First-principles data

formula; symmetry; system; functional; remark; result
Ho₇FeI₁₂; R3̄; -; r2SCAN+rVV10; -; "shear modulus G 15 GPa; E 37 GPa"
Mo₂Pd; P1̄; -; r²SCAN; -; magnetic moment 0.00 μB per atom
Ba₄Pm₂Cu₅TaO₁₄; P4/mbm; -; r²SCAN; -; "shear modulus G 58 GPa; E 150 GPa"
MgZn3O4; Cm; (11-1) surface; r²SCAN; -; E_surf 1.21 J/m²
LaPt₂B; P6₂22; neutral vacant La site (Va_La), La-rich; r²SCAN; -; formation enthalpy 3.83 eV
Hf₃Zr₂Nb₃N₈; Im3̄m; -; r²SCAN; -; magnetic moment 0.00 μB per atom
Co5Ni4Al11; R-3m; (0001) surface, slab: large; RPBE; -; "RPBE ΔE_ads(*H) -0.22 eV; RPBE ΔE_ads(*N) 0.07 eV; RPBE adsorption energy difference E_ads(H) − E_ads(N) -0.30 eV"
Nb₄W₂NiTl₂; I4/mmm; -; r²SCAN; -; E_form 0.14 eV/atom
Mg₂PdTe₂; I4̄2d; -; HSE06; -; theoretical bandgap energy 0.65 eV
BeAl2Si34C36; Cm; -; DD-r2SCANH; -; theoretical bandgap energy 3.23 eV
Li₃Ag₁₅SbBr₁₇; P31m; -; r2SCAN+D4; the magnetic order is undecided; magnetic moment 0.06 μB per atom
ThCd₁₆Ge₁₅As₃₂; P4̄; -; HSEsol; -; "calculated density 5.73 g/cc; energy relative to competing phases 44 meV atom⁻¹"
LaCu₃Se₃; Pnma; (101) facet; r2SCAN+rVV10; -; E_surf 0.72 J/m²
Ag4Zn3; I4/mmm; (105) surface; r²SCAN; -; E_surf 0.98 J/m²
Mg₆GeO₈; Fm3̄m; -; r²SCAN; -; "calculated density 3.90 g/cc; energy relative to competing phases 11 meV atom⁻¹; cohesive energy Ec 5.23 eV/atom"
LiGaSe₂; P3m1; -; r2SCAN+rVV10; -; E_form -0.90 eV/atom
InZr₄N₃; P6₃/mmc; -; r²SCAN; -; "shear modulus G 113 GPa; E 281 GPa"
Sr₆MgFe₂WO₁₄; C2; -; r2SCAN+U; -; E_form -2.71 eV/atom
ScGa3Al2; P-3m1; (10-10) surface; r²SCAN; -; E_surf 0.98 J/m²
As₂Se₃; R3; -; r2SCAN+rVV10; -; magnetic moment 0.00 μB per atom
La2Ti3O9; P2/m; (100) surface; r²SCAN; -; E_surf 0.98 J/m²
HfTiO₄; P2/c; (111) facet; r²SCAN; -; r2SCAN E_ads(H₂, molecular) -0.21 eV
Ba₂GaNbO₆; P6₃/mmc; -; r²SCAN; -; magnetic moment 0.00 μB per atom
Mg₂Hf₅O₁₂; P1̄; -; r²SCAN; -; compression modulus 181 GPa